Fe7Sb10O18Cl8 [P-1, No. 2] by r²SCAN+U+rVV10 => elastic stiffness C45 -7.5 GPa, elastic stiffness C46 5.7 GPa, elastic stiffness C56 -7.7 GPa
VFe4 [P42/m] by DFT (r2SCAN) => cell volume per atom 12 Å³/atom